Formula  Symmetry  System  Theory  Result
BiTl3Cl6  P4_2/m  electrons  r²SCAN+SOC  thermoelectric power (TEP) at 600 K with doping of 1e+18 per cubic centimetre -581 uV/K; thermoelectric power (TEP) at 600 K with doping of 1e+19 per cubic centimetre -385 uV/K; thermoelectric power (TEP) at 600 K with doping of 1e+20 per cubic centimetre -200 uV/K; thermoelectric power (TEP) at 600 K with doping of 1e+21 per cubic centimetre -45 uV/K
CrMnF4  P2_1/c  -  r²SCAN+U  specific heat at constant volume at 298 K 0.709 J/(g K)